Simulation summary

According to r2SCAN+rVV10, Cs adatom on free-standing 1H-MoTe<sub>2</sub> monolayer with a Mo monovacancy (at its adsorption site) has a QTAIM charge of Cs of 0.86 e, a Hirshfeld magnetic moment of Cs of 0.03 Bohr magnetons, a M<sub>tot</sub> of 5 Bohr magnetons and a nearest-neighbor Cs–Te distance of 3.71 Å.